Computed values

Formula & Symmetry & Method & Incompressibility [GPa] \\
\hline
ordered Na0.5Li0.5GaTe2 & I-4, no. 82 & r²SCAN+rVV10 & 28 \\